DFT results

PBEsol on HSE06 geometries gives an oxygen interstitial in hexagonal La2O3 (space group P-3m1) (charge +1, spin 1/2, about Ci symmetry, nucleus: La with 7 O at 2.29 to 2.73 Å, 2.6 Å from the atom with the most spin, mean of 2 alike) (remark: this charge is never the stable one; the isotropic part lacks core polarization) a ¹³⁹La Fermi contact hyperfine coupling of -5.01 MHz and an anisotropic HF constant b of ¹³⁹La (defined by A∥ = a + 2b) of 3.75 MHz.